Calculated properties

When the reaction pyrrole → C4H4N* + H* (by C-H scission) on bare Mo(110) surface (1.12 nm² cell) is calculated with r2SCAN+rVV10 (remark: not checked against measurements), the reaction energy before product desorption, relative to the separated reactants is -2.74 eV. When the reaction Zr-O + H2O → Zr-OH + H-O of one molecule with one Zr-O bond in a-ZrO2 (at one 2.05 Å bond picked as typical, with the attacked Zr bonded to 6 O, and the leaving O to 3 Zr at angles of 99° and 125° to the bond) is calculated with PBE0-D3(BJ) on r2SCAN+rVV10 geometries (remark: the same calculation in r2SCAN+rVV10 missed its lab check on reaction energies; a learned potential made the glass; other bonds change too; the search is unsure in glasses with a metal; the attacked bond doesn't fully break), the ΔE_r with respect to the isolated gas molecule and the empty glass host (exothermic if < 0) is 0.16 eV. We ran r2SCAN+rVV10//rev-vdW-DF2 on the elementary step WHCl4* + H* → WCl4* + H2* on W(110) (remark: this method puts whole depositions too far uphill) and found that its energy of reaction with all species adsorbed separately is 0.77 eV. We ran optB88-vdW//rev-vdW-DF2 on the reaction cyclo[C(CH3)CHC(CH3)OSiO]* → SiOC(CH3)(CHC(CH3)(O))* on Rh(111) (remark: not checked against measurements) and found that its energy of reaction with all species adsorbed separately is 0.25 eV. When the reaction Ru(Me-amd)* + H* → Ru* + HMe-amd* on Ru(0001) (HMe-amd: N,N'-dimethylacetamidine, Me-amd: N,N'-dimethylacetamidinate) is calculated with optB88-vdW//rev-vdW-DF2 (remark: this method puts whole depositions too far uphill), the energy of reaction with all species adsorbed separately is 0.15 eV. We ran r2SCAN+rVV10 on the reaction Si-CH3 + HBr → Si-Br + CH4 of one molecule with one Si-CH3 bond in hydrogenated amorphous silicon carbonitride (a-SiCN:H, 39 at.% H, Si36N22C28H54 cell) (at one 1.87 Å bond picked as typical, with the attacked Si bonded to 1 H and 3 C, and the leaving C to 3 H and 1 Si at angles of 105°, 113° and 114° to the bond) (remark: this method missed its lab check on reaction energies; the glass is a bond-switching model) and found that its energy change on reaction (starting from the free gas and the empty glass, by-product lost to the gas phase, negative if energetically favoured) is -1.21 eV. When *CH2CHCH2 → *CH2CHCH + *H on the Al/Rh-terminated RhAl(110) facet is calculated with rev-vdW-DF2 (remark: not checked against measurements), the energy of reaction with all species adsorbed separately is 0.54 eV. We ran optB88-vdW//r2SCAN+rVV10 on the reaction [C2H6N]* + Ru(chd)(CO)3 → [C2H6N]Ru(chd)(CO)2* + CO (Ru(chd)(CO)3 = tricarbonyl(1,3-cyclohexadiene)ruthenium) at a full inhibitor layer of bis(dimethylamino)dimethylsilane (bound by SiMe2(NMe2)2 → SiC4H12N* + C2H6N*; 1.1 per nm²) on bare TiN(100) (1.78 nm² cell) (remark: not checked against measurements; its electronic state is in doubt) and found that its reaction energy before product desorption, relative to the separated reactants is 0.38 eV and its ΔE_r for non-interacting reactants going to non-interacting products is 0.55 eV. When dissociation of adsorbed AlH(CH3)Br into AlH(CH3)* and Br* on Al-terminated Al3Ta(110) is calculated with RPBE//rev-vdW-DF2 (remark: this method puts whole depositions too far uphill), the energy of reaction with all species adsorbed separately is 0.29 eV. We ran RPBE//rev-vdW-DF2 on the reaction CH3CH2CH2* → CH3CHCH2* + H* on Ni/Si-terminated NiSi(010) (axes b < a < c) (remark: not checked against measurements) and found that its energy of reaction with all species adsorbed separately is -0.28 eV. When the reaction O-H* + O-Hf(NEt2)3* → (O)2Hf(NEt2)2* + HNEt2 (later ligand exchange; following O-H* + Hf(NEt2)4 → O-Hf(NEt2)3* + HNEt2; the grafted Hf is bonded to two O of the surface) on hydroxylated monoclinic HfO2(-111) surface with terminal and bridging OH densities of 2.3 and 2.3 nm⁻², respectively (1.31 nm² cell) is calculated with ωB97M-V//r2SCAN+rVV10 (remark: not checked against measurements), the reaction energy with products at infinite separation is 1.43 eV, the reaction energy to separated products at the most favorable site found is 0.73 eV, the ΔE(ads. products), pre-desorption reaction energy is 0.32 eV and the desorption energy E_des (gaseous product) is 1.11 eV. When cyclo[CH2CH2CH2CH2CH2CH2CH2CH2]* → cyclo[CH2CH2CH2CH2CH2CH2CH2CH]* + H* on Ir(211) is calculated with rev-vdW-DF2 (remark: not checked against measurements), the energy of reaction with all species adsorbed separately is -0.67 eV.